crystal; space group; theory; calculated band gap E_g [eV]
FeRuPt14; Amm2; HSE06 hybrid DFT; 0.00
CaRuF6; R-3; HSE06 hybrid DFT; 2.46
RhPd3Sn2; Pmc21; r2SCAN meta-GGA; 0.00
HfSeS; P21/m; HSE06 hybrid DFT; 1.43
C6H16Cl6HfN2S2; P21/c; HSE06 hybrid DFT; 4.98
Ca4Pd5As5; Cmcm; HSE06 hybrid DFT; 0.00
ScAgGe; P-6m2; r2SCAN meta-GGA; 0.00
Rb6O2Se; C2/m; HSE06 hybrid DFT; 1.44
BaAl2Si2; P-3m1; r2SCAN meta-GGA; 0.00
Np2H4S; R-3m; HSE06 hybrid DFT; 1.94
β-CoB4O7; -; HSE06 hybrid DFT; 5.12
PaU2O6; Immm; HSE06 hybrid DFT; 0.00
VI2·2H2O; P-1; HSE06 hybrid DFT; 3.69
BaAgPuO5; C2/c; HSE06 hybrid DFT; 2.23
NaPbP3O9; P-1; HSE06 hybrid DFT; 6.15
CaNbIr2Al; I-4m2; r2SCAN meta-GGA; 0.00